Relaxed structures from a DFT study of the reaction O-H* + O-ZnEt* → (O)2Zn* + C2H6 (later ligand exchange; following O-H* + ZnEt2 → O-ZnEt* + C2H6; the grafted Zn is bonded to one O and one OH of the surface) on hydroxylated rutile SnO2(110), with 4.7 terminal OH and 4.7 bridging OH per nm²

They can include metastable forms and reference structures, such as a clean host or a free molecule. Learned potentials proposed many of the starting structures, and made any amorphous part.

A slab (C2H28O108Sn48Zn), relaxed in r2SCAN+rVV10 with the first 90 atoms held:
187
Lattice="11.7086 0 0 4.0184 10.9974 0 0 0 30" pbc="T T F"
H 0.828 0.143 6.003
H 3.453 1.976 6.006
H 6.062 3.806 6
H 8.692 5.643 6.003
H 11.317 7.475 6.007
H 13.927 9.304 6.001
O 2.922 1.295 6.444
O 5.537 3.125 6.444
O 8.164 4.962 6.444
O 10.786 6.794 6.445
O 13.402 8.622 6.445
O 4.319 10.459 6.444
H 6.565 1.755 6.693
H 9.187 3.588 6.692
H 11.807 5.422 6.694
H 2.718 7.256 6.695
H 5.341 9.089 6.694
H 7.963 10.921 6.693
O 7.095 1.01 7.107
O 9.716 2.843 7.107
O 12.337 4.676 7.109
O 3.249 6.51 7.108
O 5.871 8.343 7.108
O 8.492 10.176 7.108
O 9.669 0.12 8.24
O 12.29 1.953 8.241
O 3.202 3.786 8.242
O 5.824 5.619 8.24
O 8.445 7.452 8.241
O 11.066 9.284 8.242
Sn 2.659 1.777 8.392
Sn 5.279 3.61 8.392
Sn 7.901 5.443 8.391
Sn 10.522 7.275 8.392
Sn 13.143 9.109 8.392
Sn 4.056 10.942 8.392
Sn 8.5 1.793 8.464
Sn 11.122 3.626 8.466
Sn 2.034 5.459 8.466
Sn 4.655 7.292 8.465
Sn 7.277 9.125 8.466
Sn 9.898 10.958 8.466
O 4.719 1.633 8.638
O 7.339 3.466 8.635
O 9.961 5.299 8.638
O 12.582 7.132 8.639
O 3.494 8.965 8.635
O 6.116 10.798 8.637
O 7.262 0.776 9.745
O 9.883 2.609 9.745
O 12.504 4.442 9.746
O 3.417 6.274 9.745
O 6.038 8.107 9.745
O 8.659 9.94 9.746
O 11.658 0.071 10.449
O 2.571 1.904 10.45
O 5.192 3.738 10.449
O 7.813 5.571 10.449
O 10.434 7.403 10.45
O 13.055 9.236 10.45
Sn 1.314 0.911 11.747
O 5.114 1.058 11.712
Sn 3.936 2.744 11.747
O 7.735 2.891 11.712
Sn 6.556 4.577 11.747
O 10.356 4.724 11.713
Sn 9.178 6.41 11.747
O 12.977 6.557 11.713
Sn 11.799 8.243 11.747
O 3.89 8.39 11.713
Sn 14.42 10.076 11.748
O 6.511 10.223 11.714
Sn 7.173 0.905 11.802
Sn 9.794 2.737 11.802
Sn 12.415 4.57 11.802
Sn 3.328 6.403 11.802
Sn 5.949 8.236 11.802
Sn 8.57 10.069 11.803
O 9.226 0.759 11.857
O 11.847 2.592 11.857
O 2.76 4.425 11.857
O 5.381 6.258 11.858
O 8.002 8.091 11.858
O 10.623 9.924 11.857
O 2.657 1.782 13.054
O 5.278 3.615 13.054
O 7.899 5.448 13.054
O 10.52 7.281 13.055
O 13.141 9.114 13.055
O 4.054 10.947 13.054
O 7.121 0.978 13.847
O 9.742 2.811 13.847
O 12.365 4.646 13.849
O 3.278 6.467 13.848
O 5.901 8.303 13.845
O 8.527 10.138 13.846
O 9.64 0.165 15.039
O 12.264 2.001 15.035
O 5.796 5.663 15.047
O 8.419 7.496 15.046
Sn 11.696 0.02 15.096
Sn 2.603 1.849 15.11
Sn 5.227 3.683 15.101
O 3.173 3.828 15.058
Sn 7.85 5.517 15.1
Sn 4.619 7.342 15.147
Sn 10.473 7.351 15.1
Sn 7.245 9.178 15.143
Sn 13.095 9.185 15.103
O 11.041 9.33 15.054
Sn 5.845 0.014 15.156
O 4.663 1.697 15.193
Sn 8.467 1.846 15.155
O 7.286 3.532 15.192
Sn 11.088 3.678 15.154
O 9.908 5.365 15.191
Sn 13.708 5.512 15.159
O 12.532 7.199 15.191
O 3.445 9.027 15.181
O 6.068 10.859 15.18
O 5.985 8.186 16.443
O 7.204 0.858 16.451
O 9.831 2.686 16.453
O 12.45 4.522 16.453
O 3.367 6.359 16.459
O 8.598 10.017 16.453
O 11.622 0.137 17.132
O 2.507 1.946 17.175
O 5.136 3.807 17.158
O 7.758 5.647 17.158
O 10.389 7.475 17.156
O 13.032 9.304 17.161
O 5.056 1.116 18.267
O 7.685 2.958 18.269
O 10.303 4.786 18.27
O 12.932 6.62 18.271
O 3.863 8.448 18.322
O 6.465 10.262 18.335
Sn 3.891 2.785 18.434
Sn 6.523 4.618 18.433
Sn 9.151 6.454 18.434
Sn 11.775 8.296 18.431
Sn 14.404 10.149 18.443
Sn 1.254 0.939 18.479
Sn 7.118 0.982 18.508
Sn 9.749 2.803 18.514
Sn 12.365 4.644 18.51
Sn 3.281 6.473 18.519
Sn 5.909 8.3 18.485
Sn 8.53 10.134 18.51
O 9.18 0.808 18.644
O 10.604 9.965 18.644
O 11.823 2.648 18.658
O 2.734 4.465 18.662
O 5.364 6.296 18.677
O 7.982 8.124 18.662
O 2.688 1.742 19.815
O 5.303 3.571 19.792
O 7.926 5.411 19.8
O 10.553 7.248 19.792
O 13.172 9.077 19.799
O 4.059 10.911 19.756
H 3.221 1.009 20.229
H 5.833 2.824 20.205
H 8.455 4.664 20.211
H 11.085 6.503 20.206
H 13.689 8.322 20.206
O 6.849 1.45 20.459
O 9.489 3.292 20.463
O 12.108 5.132 20.461
O 3.01 6.942 20.474
O 8.331 10.616 20.47
O 5.761 8.544 20.551
H 6.296 0.773 20.876
H 8.985 2.6 20.915
H 11.575 4.453 20.898
H 2.448 6.275 20.896
H 5.645 7.67 20.948
H 7.918 9.889 20.953
Zn 4.382 9.735 21.306
H 13.353 10.948 21.946
H 10.547 1.124 22.439
C 10.057 0.192 22.731
C 15.088 10.059 22.933
H 14.588 9.13 23.22
H 9.49 0.391 23.646
H 4.076 10.298 23.742

A slab (H22O108Sn48Zn), relaxed in r2SCAN+rVV10 with the first 90 atoms held:
179
Lattice="11.7086 0 0 4.0184 10.9974 0 0 0 30" pbc="T T F"
H 0.828 0.143 6.003
H 3.453 1.976 6.006
H 6.062 3.806 6
H 8.692 5.643 6.003
H 11.317 7.475 6.007
H 13.927 9.304 6.001
O 2.922 1.295 6.444
O 5.537 3.125 6.444
O 8.164 4.962 6.444
O 10.786 6.794 6.445
O 13.402 8.622 6.445
O 4.319 10.459 6.444
H 6.565 1.755 6.693
H 9.187 3.588 6.692
H 11.807 5.422 6.694
H 2.718 7.256 6.695
H 5.341 9.089 6.694
H 7.963 10.921 6.693
O 7.095 1.01 7.107
O 9.716 2.843 7.107
O 12.337 4.676 7.109
O 3.249 6.51 7.108
O 5.871 8.343 7.108
O 8.492 10.176 7.108
O 9.669 0.12 8.24
O 12.29 1.953 8.241
O 3.202 3.786 8.242
O 5.824 5.619 8.24
O 8.445 7.452 8.241
O 11.066 9.284 8.242
Sn 2.659 1.777 8.392
Sn 5.279 3.61 8.392
Sn 7.901 5.443 8.391
Sn 10.522 7.275 8.392
Sn 13.143 9.109 8.392
Sn 4.056 10.942 8.392
Sn 8.5 1.793 8.464
Sn 11.122 3.626 8.466
Sn 2.034 5.459 8.466
Sn 4.655 7.292 8.465
Sn 7.277 9.125 8.466
Sn 9.898 10.958 8.466
O 4.719 1.633 8.638
O 7.339 3.466 8.635
O 9.961 5.299 8.638
O 12.582 7.132 8.639
O 3.494 8.965 8.635
O 6.116 10.798 8.637
O 7.262 0.776 9.745
O 9.883 2.609 9.745
O 12.504 4.442 9.746
O 3.417 6.274 9.745
O 6.038 8.107 9.745
O 8.659 9.94 9.746
O 11.658 0.071 10.449
O 2.571 1.904 10.45
O 5.192 3.738 10.449
O 7.813 5.571 10.449
O 10.434 7.403 10.45
O 13.055 9.236 10.45
Sn 1.314 0.911 11.747
O 5.114 1.058 11.712
Sn 3.936 2.744 11.747
O 7.735 2.891 11.712
Sn 6.556 4.577 11.747
O 10.356 4.724 11.713
Sn 9.178 6.41 11.747
O 12.977 6.557 11.713
Sn 11.799 8.243 11.747
O 3.89 8.39 11.713
Sn 14.42 10.076 11.748
O 6.511 10.223 11.714
Sn 7.173 0.905 11.802
Sn 9.794 2.737 11.802
Sn 12.415 4.57 11.802
Sn 3.328 6.403 11.802
Sn 5.949 8.236 11.802
Sn 8.57 10.069 11.803
O 9.226 0.759 11.857
O 11.847 2.592 11.857
O 2.76 4.425 11.857
O 5.381 6.258 11.858
O 8.002 8.091 11.858
O 10.623 9.924 11.857
O 2.657 1.782 13.054
O 5.278 3.615 13.054
O 7.899 5.448 13.054
O 10.52 7.281 13.055
O 13.141 9.114 13.055
O 4.054 10.947 13.054
O 7.12 0.981 13.847
O 9.74 2.814 13.848
O 12.363 4.64 13.847
O 3.28 6.464 13.844
O 5.907 8.301 13.843
O 8.523 10.142 13.847
O 12.262 2.003 15.024
O 11.034 9.332 15.025
Sn 11.699 0.022 15.087
O 9.641 0.167 15.053
Sn 2.597 1.844 15.127
Sn 5.225 3.68 15.1
O 3.168 3.822 15.065
Sn 7.855 5.52 15.101
Sn 13.704 5.506 15.149
O 5.797 5.663 15.053
Sn 4.621 7.343 15.135
Sn 10.481 7.357 15.125
O 8.427 7.5 15.063
Sn 7.249 9.179 15.144
Sn 13.089 9.18 15.086
Sn 5.843 0.013 15.155
O 4.657 1.694 15.199
Sn 8.465 1.849 15.157
O 7.286 3.535 15.193
Sn 11.088 3.68 15.155
O 9.915 5.372 15.2
O 12.536 7.191 15.173
O 3.446 9.027 15.184
O 6.067 10.854 15.171
O 7.194 0.862 16.447
O 3.364 6.355 16.439
O 5.984 8.187 16.438
O 9.828 2.705 16.451
O 12.452 4.524 16.462
O 8.6 10.012 16.461
O 11.634 0.151 17.119
O 12.994 9.287 17.115
O 2.474 1.911 17.201
O 5.124 3.799 17.152
O 7.78 5.658 17.157
O 10.452 7.496 17.199
O 5.049 1.108 18.267
O 7.67 2.974 18.252
O 10.323 4.797 18.281
O 12.968 6.605 18.34
O 3.861 8.425 18.34
O 6.466 10.244 18.35
Sn 14.316 10.224 18.335
Sn 3.875 2.76 18.425
Sn 6.525 4.619 18.418
Sn 9.182 6.473 18.431
Sn 7.101 0.996 18.505
Sn 9.734 2.839 18.512
Sn 12.374 4.623 18.524
Sn 3.298 6.426 18.481
Sn 5.928 8.284 18.475
Sn 8.54 10.128 18.521
Sn 1.22 0.885 18.563
O 9.149 0.876 18.583
O 5.37 6.282 18.628
Sn 11.855 8.322 18.551
O 11.808 2.626 18.697
O 2.737 4.444 18.653
O 7.988 8.123 18.691
O 10.611 9.974 18.674
O 2.677 1.724 19.835
O 5.287 3.574 19.775
O 7.929 5.433 19.785
O 10.571 7.246 19.833
O 13.304 9.152 19.754
O 3.969 10.782 19.755
H 3.219 0.994 20.249
H 5.819 2.838 20.201
H 8.45 4.685 20.207
H 11.091 6.493 20.24
O 6.857 1.479 20.457
O 9.444 3.304 20.462
O 12.139 5.123 20.477
O 3.237 6.805 20.53
O 5.59 8.46 20.542
Zn 3.582 8.798 20.457
O 8.324 10.622 20.478
H 6.327 0.794 20.89
H 8.889 2.626 20.875
H 11.641 4.437 20.942
H 2.403 6.46 20.882
H 5.75 7.595 20.943
H 7.851 9.93 20.955

A slab (H22O108Sn48Zn), relaxed in r2SCAN+rVV10 with the first 90 atoms held:
179
Lattice="11.7086 0 0 4.0184 10.9974 0 0 0 30" pbc="T T F"
H 0.828 0.143 6.003
H 3.453 1.976 6.006
H 6.062 3.806 6
H 8.692 5.643 6.003
H 11.317 7.475 6.007
H 13.927 9.304 6.001
O 2.922 1.295 6.444
O 5.537 3.125 6.444
O 8.164 4.962 6.444
O 10.786 6.794 6.445
O 13.402 8.622 6.445
O 4.319 10.459 6.444
H 6.565 1.755 6.693
H 9.187 3.588 6.692
H 11.807 5.422 6.694
H 2.718 7.256 6.695
H 5.341 9.089 6.694
H 7.963 10.921 6.693
O 7.095 1.01 7.107
O 9.716 2.843 7.107
O 12.337 4.676 7.109
O 3.249 6.51 7.108
O 5.871 8.343 7.108
O 8.492 10.176 7.108
O 9.669 0.12 8.24
O 12.29 1.953 8.241
O 3.202 3.786 8.242
O 5.824 5.619 8.24
O 8.445 7.452 8.241
O 11.066 9.284 8.242
Sn 2.659 1.777 8.392
Sn 5.279 3.61 8.392
Sn 7.901 5.443 8.391
Sn 10.522 7.275 8.392
Sn 13.143 9.109 8.392
Sn 4.056 10.942 8.392
Sn 8.5 1.793 8.464
Sn 11.122 3.626 8.466
Sn 2.034 5.459 8.466
Sn 4.655 7.292 8.465
Sn 7.277 9.125 8.466
Sn 9.898 10.958 8.466
O 4.719 1.633 8.638
O 7.339 3.466 8.635
O 9.961 5.299 8.638
O 12.582 7.132 8.639
O 3.494 8.965 8.635
O 6.116 10.798 8.637
O 7.262 0.776 9.745
O 9.883 2.609 9.745
O 12.504 4.442 9.746
O 3.417 6.274 9.745
O 6.038 8.107 9.745
O 8.659 9.94 9.746
O 11.658 0.071 10.449
O 2.571 1.904 10.45
O 5.192 3.738 10.449
O 7.813 5.571 10.449
O 10.434 7.403 10.45
O 13.055 9.236 10.45
Sn 1.314 0.911 11.747
O 5.114 1.058 11.712
Sn 3.936 2.744 11.747
O 7.735 2.891 11.712
Sn 6.556 4.577 11.747
O 10.356 4.724 11.713
Sn 9.178 6.41 11.747
O 12.977 6.557 11.713
Sn 11.799 8.243 11.747
O 3.89 8.39 11.713
Sn 14.42 10.076 11.748
O 6.511 10.223 11.714
Sn 7.173 0.905 11.802
Sn 9.794 2.737 11.802
Sn 12.415 4.57 11.802
Sn 3.328 6.403 11.802
Sn 5.949 8.236 11.802
Sn 8.57 10.069 11.803
O 9.226 0.759 11.857
O 11.847 2.592 11.857
O 2.76 4.425 11.857
O 5.381 6.258 11.858
O 8.002 8.091 11.858
O 10.623 9.924 11.857
O 2.657 1.782 13.054
O 5.278 3.615 13.054
O 7.899 5.448 13.054
O 10.52 7.281 13.055
O 13.141 9.114 13.055
O 4.054 10.947 13.054
O 7.126 0.977 13.846
O 9.742 2.814 13.847
O 12.362 4.646 13.848
O 3.276 6.473 13.847
O 5.901 8.296 13.844
O 8.529 10.133 13.843
O 9.637 0.167 15.025
O 3.174 3.836 15.023
Sn 5.852 0.015 15.144
Sn 11.691 0.016 15.085
Sn 2.612 1.855 15.087
O 12.262 1.999 15.052
Sn 5.219 3.676 15.127
Sn 7.846 5.513 15.1
O 5.789 5.655 15.065
Sn 4.617 7.338 15.148
Sn 10.476 7.352 15.101
O 8.419 7.496 15.053
Sn 7.243 9.176 15.135
Sn 13.102 9.189 15.126
O 11.048 9.333 15.063
O 4.67 1.689 15.171
Sn 8.465 1.845 15.155
O 7.278 3.527 15.199
Sn 11.086 3.682 15.157
O 9.907 5.368 15.193
Sn 13.709 5.513 15.155
O 12.536 7.204 15.199
O 3.449 9.024 15.173
O 6.067 10.86 15.183
O 9.815 2.694 16.447
O 5.985 8.188 16.439
O 8.605 10.02 16.439
O 7.203 0.848 16.461
O 12.45 4.539 16.451
O 3.364 6.356 16.462
O 11.597 0.123 17.115
O 2.547 1.984 17.118
O 5.095 3.743 17.201
O 7.745 5.631 17.153
O 10.402 7.49 17.157
O 13.074 9.328 17.2
Sn 1.212 1.059 18.335
O 5.069 1.079 18.349
O 7.671 2.94 18.268
O 10.291 4.807 18.252
O 12.945 6.63 18.283
O 3.881 8.437 18.339
O 6.481 10.257 18.341
Sn 6.497 4.592 18.425
Sn 9.147 6.452 18.417
Sn 11.803 8.306 18.431
Sn 7.143 0.963 18.522
Sn 9.723 2.828 18.505
Sn 12.356 4.672 18.512
Sn 3.287 6.456 18.524
Sn 5.92 8.257 18.48
Sn 8.549 10.117 18.476
Sn 3.842 2.717 18.563
O 11.771 2.708 18.582
O 7.991 8.114 18.627
Sn 14.476 10.154 18.551
O 9.215 0.809 18.675
O 2.721 4.459 18.698
O 5.358 6.276 18.651
O 10.609 9.955 18.692
O 2.573 1.618 19.754
O 5.299 3.557 19.834
O 7.909 5.407 19.775
O 10.55 7.265 19.785
O 13.193 9.079 19.834
O 4.218 10.984 19.755
H 5.84 2.826 20.249
H 8.44 4.672 20.202
H 11.072 6.516 20.207
H 13.713 8.327 20.241
O 6.925 1.456 20.478
O 9.482 3.311 20.457
O 12.062 5.135 20.462
O 3.057 6.957 20.477
O 5.857 8.634 20.529
O 8.207 10.292 20.543
Zn 6.199 10.627 20.456
H 8.957 2.625 20.893
H 11.505 4.458 20.872
H 2.566 6.269 20.946
H 5.023 8.286 20.88
H 8.369 9.428 20.944
H 6.452 0.764 20.955
